GGA-PBEsol gives the (100) facet of monoclinic Ti5MoN6 (space group C2/m) (13.4 Å film) a computed energy band gap of 0.00 eV.
GGA-PBE gives the (0001) facet of ε-Mn (8.0 Å film) (remark: doubtful) an average DOS within approximately ±0.2 eV of the Fermi level of 1.059 states/eV per atom.
GGA-PBEsol gives orthorhombic Sc2AlN3 (space group Immm) a computed energy band gap of 0.40 eV.
GGA-PBE gives the (100) surface of YAlGe (space group Cmcm) (6.1 Å film) a surface energy of 1.16 J/m^2.
PBE+D3(BJ) predicts that the (100) surface of Mg2Sn3O8 (space group C2/m) (4.9 Å film) (remark: doubtful: it includes the strain energy of another functional's geometry) has a surface energy of 0.89 J/m^2.
GGA-PBEsol predicts that the (110) surface of half-Heusler NiMnSb (space group F-43m) (4.1 Å film) has an average DOS within approximately ±0.2 eV of the Fermi level of 0.648 states/eV per atom, a near-EF spin polarization of 63.75 % and a largest local magnetic moment (spin contribution) of 3.733 μ_B.
GGA-PBE predicts that the (11-20) facet of rhombohedral TlInP2 (space group R3m) (6.4 Å film) has a computed energy band gap of 0.67 eV.
DFT-LDA gives Sb substituting for As in Ga2NAs (space group R3m) (1 in 7) an average DOS within approximately ±0.4 eV of the Fermi level of 0.171 states/eV per atom.
DFT-LDA predicts that FeSi-type AuBe (remark: doubtful: it includes the strain energy of another functional's geometry) has an E_f of -0.21 eV per atom.
GGA-PBEsol gives a lanthanum-for-barium substitution in cubic BaSrHfTiO6 (space group F-43m) (1 in 4) (remark: doubtful) a net magnetic moment of the simulation cell (spin only) of 0.152 μ_B and a largest local magnetic moment (spin contribution) of 0.029 μ_B.
r2SCAN+rVV10 gives hexagonal RbPb2AsBr2 (space group P-6m2) an E_f of -1.04 eV per atom.
GGA-PBEsol gives the (11-20) facet of trigonal AgCuAl (space group P3m1) (5.6 Å film) a mean nearest-neighbour distance of 2.499 Å, a height difference between the highest and lowest nuclei in the film of 4.213 Å and a minimum nearest-neighbour distance of 2.412 Å.
EAM (force field) gives tetragonal PtAu (space group P4/mmm) (remark: doubtful: it relaxed to a cell whose proportions differ from the given one's by over 8%) a cell volume per atom of 16.0 Å^3/atom.
GGA-PBE gives the (11-20) facet of trigonal AlB2P2Sb (space group P3m1) (7.2 Å film) a CBM depth below vacuum of 4.55 eV.
PET-OMat-S (machine-learned potential) gives monoclinic InAl3GaSb5 (space group Pm) a Hill-averaged shear modulus GH of 24.87 GPa, a VRH Young's modulus of 62.72 GPa, a largest normal-mode wavenumber at the simulation cell's Brillouin-zone center of 312.3 cm-1, an energy relative to the composition-weighted average of InGa4Sb5 and InAl4Sb5 in their R3m forms of 0.726 meV atom⁻¹, a νH of 0.261 and an empirically predicted hardness HV of 3.755 GPa.
PET-OMat-S (machine-learned potential) predicts that monoclinic Sn2Pb6Se5Te2S (space group Pm) has an E_f of -0.48 eV per atom.
GGA-PBE predicts that KLaCl4 (space group R-3m) has a lattice parameter a of 5.064 Å and a lattice parameter c of 25.08 Å.
Experiment gives bulk InSb (ZnS type, F-43m) a band gap of 0.17 eV (298 K). revPBE predicts that the (110) facet of InSb-I (9.4 Å film) has a computed minimum vertical band gap of 0.841 eV.
rVV10 gives the neutral selenium self-interstitial in orthorhombic PdSe2 (space group Pbca) (24-atom cell, Se-rich) a ΔEf of 2.94 eV.
GGA-PBEsol gives the (0001) surface of Fe2Mn (space group P-3m1) (6.0 Å film) (remark: not the ground state; doubtful) a mean nearest-neighbour distance of 2.398 Å, a height difference between the highest and lowest nuclei in the film of 3.894 Å and a minimum nearest-neighbour distance of 2.398 Å.
GGA-PBEsol predicts that a neutral interstitial oxygen atom in rhombohedral Hf3Zr2N5 (space group R-3m) (40-atom cell) has an average DOS within approximately ±0.4 eV of the Fermi level of 0.282 states/eV per atom.
r2SCAN meta-GGA gives rhombohedral Hf4Ti3N7 (space group R-3m) an E_f of -1.89 eV per atom.
PBE+D3(BJ) gives an arsenic-for-tellurium substitution in rhombohedral Sb2Se2Te (space group R-3m) (1 in 7) a lattice parameter a of 4.080 Å, a lattice parameter c of 28.50 Å, an average distance from the dopant site to its 6 nearest neighbors of 2.939 Å and an atomic volume change ΔΩ/Ω0 of -1.739 %.
HSE06@PBE gives the (100) surface of Ba2CaB2O6 (space group C2/m) (8.4 Å film) a computed energy band gap of 4.45 eV.